DFT results

Crystal	Space group	Case	Method	Change in net magnetic moment per vacancy [μ_B]
AgCuCdSnSe4	I-4	neutral selenium vacancy (V_Se)	r2SCAN+rVV10	0.00
HgCd4S5	R3m	neutral S vacancy	r2SCAN+rVV10	0.00
Na2LiNi3O6	P-1	neutral nickel vacancy (V_Ni)	r2SCAN+U	0.00
ordered Mg0.5Hg0.5Te	R3m	neutral mercury vacancy (V_Hg)	r2SCAN+rVV10	0.00
MgIrO4	Cmmm	neutral oxygen vacancy (V_O)	DFT (r2SCAN)	2
Bi3InTe6	Cm	neutral tellurium vacancy (V_Te)	r2SCAN+rVV10	0.00
ScHf2N3	P63/mmc	neutral nitrogen vacancy (V_N)	DFT (r2SCAN)	0.00
Pt2SnSi2	P63/mmc	neutral platinum vacancy (V_Pt)	DFT (r2SCAN)	0.00
β-Ga2Se3	Cc	neutral selenium vacancy (V_Se)	DFT (r2SCAN)	0.00
MgBe2N2	P-3m1	neutral Mg vacancy	DFT (r2SCAN)	0.00
VBO4	I-4	neutral oxygen vacancy (Vac_O)	DFT (r2SCAN)	2
LaMg4Pd2	P42/mnm	neutral palladium vacancy (V_Pd)	DFT (r2SCAN)	0.00